Simulation summary

F-for-O substitution in the Ru(0001)/a-SiO2/Ru(0001) stack (excess O: 1.1 nm⁻²), in amorphous SiO2, 10.4 Å from the outermost electrode layer at interface 1, site with 2 Si nearest neighbours, areal density 10.5×10¹³ cm⁻²
functional: LAK
remark: one site in one model; the defect moves or rebonds away from this site; a lone defect's would differ; not checked against measurements
formation energy at the electrode's Fermi level (against F2 molecules and O2 molecules): 2.09 eV

F substituting for one Si atom at a depth of 5.0 Å in Ni/Si-terminated NiSi(010), axis convention b < a < c
functional: RPBE on rescaled rev-vdW-DF2 geometries
remark: the same calculation in rev-vdW-DF2 missed its lab check on pure metals
substitution energy (F taken from gaseous HF minus ½ H2, Si returned to solid Si): 2.96 eV

the aqueous cleavage of the Si-As bond of SiH2(OH)-AsH2 (a cluster model of arsenic-doped silicon) by HF2⁻, 3 further explicit waters, etchant at 1 mol/L, associative path
functional: r2SCAN-D4/SMD//B3LYP-D4
remark: this method missed its lab check
Gibbs energy barrier at 25 °C (largest rise from the reactants or any minimum reached first): 42.7 kJ/mol
log10 of the Eyring rate per bond in s⁻¹ (25 °C, 1 mol/L of etchant): 5.3

clean (-111)-oriented slab of monoclinic HfO2, reaction Hf* + 2 B(CH3)3(g) → [2 B in Hf's place, with 2 CH3 adsorbed]* + Hf(CH3)4(g) at a top Hf atom (originally bonded to 6 O), cell area 1.31 nm²
functional: ωB97M-V//r2SCAN+rVV10
remark: not checked against measurements
reaction energy of the conversion: 3.65 eV

monoclinic gallium sesquioxide, tellurium replacing oxygen, oxygen site having 3 gallium neighbours, mean distance 1.91 Å, excess of spin-up over spin-down worth 0 μB at charge +6 and 1 μB at charge +5, charge +6 relaxed to a metastable form
functional: HISS
remark: it has rearranged away from the named sites; the same atoms are lower as another defect; one charge is never the lowest (negative U); an unsure charge correction; such values missed their lab check
relaxation energy (charge +6, from the geometry of charge +5): 2.19 eV
Huang Rhys factor (charge +6, from the geometry of charge +5): 46
effective phonon energy (charge +6, along the +6/+5 configuration coordinate): 44 meV
relaxation energy (charge +5, from the geometry of charge +6): 1.81 eV
Huang Rhys factor (charge +5, from the geometry of charge +6): 53
effective phonon energy (charge +5, along the +6/+5 configuration coordinate): 31 meV

monoclinic zirconium(IV) oxide, copper replacing zirconium, charge -3, atom: Zr with 7 O at 1.95 to 2.32 Å, 4.1 Å from the defect
functional: r²SCAN
Bader charge of Zr (ground state): 2.63 e
change in the Bader charge of Zr (from the perfect crystal): -0.04 e

amorphous indium zinc oxide with an atomic In:Zn ratio of 5:1, H atom (neighbours In at 1.91 Å (which has 5 O), In at 2.16 Å (4 O); nearest O at 2.82 and 2.97 Å) at an O vacancy holding one H (charge +1; as H on metal; the missing O was bonded to 3 In; nearest metals In at 2.1 Å, In at 2.3 Å, In at 2.5 Å, In at 3.1 Å and In at 3.2 Å)
functional: LAK on r2SCAN geometries
remark: such values missed their lab check, which had only other elements; a learned potential made the glass
quadrupole coupling C_Q of ²H: 0.050 MHz
field-gradient asymmetry η: 0.14

Co(0001) precovered with one monolayer of H in threefold fcc hollows, reaction HfCl4 → HfCl3* + Cl*, at a gas pressure of 10 Pa, in a 0.84 nm² simulation cell
functional: transition-state theory on r2SCAN+rVV10
remark: this method missed its lab check on sticking probabilities; a higher saddle may lie on the way; another reaction may be faster; the product can fall back, so it assumes a further step that takes 1 s
log10 of the net rate per site in s⁻¹, ignoring competing reactions (150 °C): -15.2
log10 of the net rate per site in s⁻¹, ignoring competing reactions (250 °C): -14.8
log10 of the net rate per site in s⁻¹, ignoring competing reactions (350 °C): -14.4
log10 of the net rate per site in s⁻¹, ignoring competing reactions (450 °C): -14.2

a-Si3N4 surface bearing 4.3 NH2 groups and 4.3 NH groups per nm², reaction Ru(chd)(CO)3 → RuC9H8O3(NH2)* (in which the surface's Si-N bond parts, with what it took from the surface in brackets; Ru(chd)(CO)3 = tricarbonyl(1,3-cyclohexadiene)ruthenium) at a full inhibitor layer of acetylacetone (enol) (bound by Hacac + NH2* → C5H7O2* + NH3; 3.4 per nm²), less one molecule per cell,, supercell area of 1.16 nm²
functional: r2SCAN+rVV10
remark: not checked against measurements; a lower path may exist; its edge-sharing tetrahedra may be unusually reactive; one patch of a glass that a learned potential made; the slab has a lower form
transition-state energy (relative to the separated reactants): 0.98 eV
activation barrier (from the adsorbed state): 1.77 eV
shift of the transition-state energy by the inhibitor (inhibited less uninhibited surface, each at its best site): 0.05 eV

one Li atom on free-standing graphene with a divacancy whose 4 rim atoms are replaced by N and O in turn, where it lands
functional: r2SCAN+rVV10
Bader charge of Li: 0.89 e
Hirshfeld moment of Li: 0.00 μB
net spin moment: 0 μB
shortest Li-N distance: 1.90 Å
shortest Li-O distance: 1.93 Å

Al–Pt pair (neutral atoms, isolated), head-on impact, CM-frame energies, lowest electronic state obtained
functional: scalar-relativistic LDA
remark: not checked against measurements; lacks spin-orbit coupling, which matters here
distance of closest approach (at 1 eV): 1.617 Å
distance of closest approach (at 3 eV): 1.565 Å
distance of closest approach (at 10 eV): 1.443 Å
distance of closest approach (at 30 eV): 1.265 Å
distance of closest approach (at 100 eV): 1.026 Å

Y-substituted Pbca Hf0.5Zr0.5O2 (antipolar orthorhombic), Y/(all cations) = 6.25%, compensating O vacancy site fraction = 1.56%, coherent with the (111) plane of the polar phase at 0% biaxial strain, in its own most stable orientation, one SQS supercell (Hf15Zr15Y2O63)
functional: LDA
remark: not checked against measurements
shortest edge of the pseudocubic cell: 4.990 Å
middle edge of the pseudocubic cell: 5.046 Å
longest edge of the pseudocubic cell: 5.202 Å

Si-N bond breaking by H2O (H2SO4-assisted, aqueous, Si3N4 cluster model SiF3-NHSiH3), 3 extra explicit H2O, [preassociated etchant] = 1 M, associative mechanism
functional: r2SCAN-D4/SMD//B3LYP-D4
remark: this method missed its lab check
Gibbs energy of the third intermediate relative to the separated reactants (adduct, 25 °C): -32.3 kJ/mol
Gibbs energy of the fourth intermediate relative to the separated reactants (adduct, 25 °C): -16.2 kJ/mol
Gibbs energy of the fifth transition state relative to the separated reactants (Si-O breaks and H transfer, 25 °C): 6.4 kJ/mol
Gibbs energy of the fifth intermediate relative to the separated reactants (adduct, 25 °C): -18.1 kJ/mol
Gibbs energy of the product complex relative to the separated reactants (25 °C): -38.2 kJ/mol

methylated amorphous SiO2 with 2.8 Si-CH3/nm² and 1.4 OH/nm² (model of SiOCH), reaction O-H* + SiH(NMe2)3 → O-SiH(NMe2)2* + HNMe2 (SiH(NMe2)3 = tris(dimethylamino)silane), at a gas pressure of 10 Pa, in a 1.45 nm² simulation cell
functional: transition-state theory on HSE06-D3(BJ)//r2SCAN+rVV10
remark: r2SCAN+rVV10 missed its lab check on sticking probabilities; a higher saddle may lie on the way; one patch of a glass that a learned potential made; the slab may have a lower form
log10 of the net rate per site in s⁻¹, ignoring competing reactions (150 °C): -0.1
log10 of the net rate per site in s⁻¹, ignoring competing reactions (250 °C): -0.7
log10 of the net rate per site in s⁻¹, ignoring competing reactions (350 °C): -1.1
log10 of the net rate per site in s⁻¹, ignoring competing reactions (450 °C): -1.4

CH3CH2CH3 adsorbed on Si-terminated C49-TiSi2(021) (axes a < c < b)
functional: detailed balance with unit sticking on optB88-vdW//rev-vdW-DF2
remark: the same calculation in rev-vdW-DF2 missed its lab check on binding energies
log10 of the desorption rate constant in s⁻¹ (200 °C): 11.6
log10 of the desorption rate constant in s⁻¹ (300 °C): 12.0
log10 of the desorption rate constant in s⁻¹ (400 °C): 12.3

the reaction CH3C(O)CHC(CH2)O* → CH3CCHC(CH2)O* + O* on Al-terminated θ-CuAl2(001)
functional: optB88-vdW//rev-vdW-DF2
remark: the same calculation in rev-vdW-DF2 missed its lab check
activation barrier from the adsorbed reactant: 0.19 eV